## rock-salt zinc oxide, -1% isotropic strain within the (110) plane
HSE06@PBE results
computed band gap: 2.47 eV
measured: unstrained ZnO (wurtzite, P63mc): band gap = 3.37 eV

## rhombohedral LuGa2AlO6 [R3]
PBEsol results
density: 7.083 g/cm³
mean distance to the nearest neighbour: 1.941 Å
lattice constant a: 5.091 Å
lattice constant c: 13.70 Å
mean distance from the Lu site to its 6 nearest neighbours: 2.190 Å

## rhombohedral FeCoNi2 [R-3m], -1% isotropic strain within the (0001) plane
SevenNet-l3i5 (machine-learned potential) results
volume: 10.7 Å³/atom

## hexagonal SbNbTe4 [P-6m2]
vdW-DF2 results
density of states within about 0.2 eV of the Fermi level: 0.908 states/eV per atom